Calculated properties

Compound	Symmetry	Functional	Remark	DOS within ~0.4 eV of E_F [states/eV per atom]
Pb3Si3N8	C2	GGA-PBE	doubtful	0.045